{"compound": "Nb7V", "space_group": "I4/mmm", "method": "OFR2", "atomic volume [Å3/atom]": 17.1}
{"compound": "TlSbTeO6", "space_group": "P312", "system": "-2% biaxial strain in the (0001) plane", "method": "HSEsol", "computed bandgap energy [eV]": 3.32}